compound & space group & functional & result & observed \\
\hline
white tin (Sn) & - & r2SCAN meta-GGA & calculated density 7.15 g/cm3; signed distance to the hull of all other phases (positive above) 126 meV atom⁻¹; E$_{coh}$ 3.13 eV atom⁻¹; N(E$_F$) 0.44 per eV per atom & density 7.3 g/cm³ (white tin (β, body-centred tetragonal)), cohesive energy 3.12 eV per atom (sublimation energy) \\
V$_5$Sb$_4$ & I4/m, No. 87 & r2SCAN meta-GGA & calculated density 6.68 g/cm3; signed distance to the hull of all other phases (positive above) 65 meV atom⁻¹; E$_{coh}$ 3.94 eV atom⁻¹; N(E$_F$) 0.31 per eV per atom & - \\
NiHf2S6 & P-3m1 & r2SCAN+rVV10 & calculated density 5.53 g/cm3; signed distance to the hull of all other phases (positive above) 86 meV atom⁻¹; E$_{coh}$ 5.35 eV atom⁻¹ & - \\
KPtSb & P6$_3$/mmc, No. 194 & DFT (PBE) & calculated density 6.28 g/cm3; E$_{coh}$ 3.42 eV atom⁻¹; N(E$_F$) 0.80 per eV per atom & - \\